formula & symmetry & functional & remark & energy of mixing from TiV2NbO8 and TiTa2NbO8 in the Pm structure [meV/atom] \\
\hline
orthorhombic TiTaVNbO$_{8}$ & Pmm2, #25 & DFT (r2SCAN) & doubtful: it includes the strain energy of another functional's geometry & -49.36 \\